Calculated properties

SevenNet-0 (machine-learned potential) run on Cu6Br2FI3 (space group P31m) (remark: doubtful: the cell and its end members may not have kept one structure) finished: energy of mixing from Cu2BrI and Cu2FI in the P3m1 structure = 13.00 meV/atom